At the PBEsol level, Cu4Zn2SiGeS8 (#5) shows a formation enthalpy of -0.54 eV per atom.
According to HSE06, the (010) surface of Y6PtZn5 (Cmmm) (7.4 Å film) has a vacuum work function of 3.62 eV.